{"compound": "monoclinic IrCo₅Ni", "space_group": "No. 8", "method": "DFT-PBEsol", "lattice constant a [Å]": 4.384, "lattice constant b [Å]": 2.536, "lattice constant c [Å]": 14.15, "density [g/cm³]": 11.58, "mean distance to the nearest neighbour [Å]": 2.445, "mean distance from Ir to its 12 nearest neighbours [Å]": 2.563}
{"compound": "chalcopyrite ZnGeAs2", "space_group": "I-42d", "system": "Te substituting for Ge, 1 in 8", "method": "DFT-r2SCAN", "lattice constant a [Å]": 5.710, "lattice constant c [Å]": 11.38, "mean distance from the doped site to its 4 nearest neighbours [Å]": 2.779, "change in volume per atom [%]": 2.856}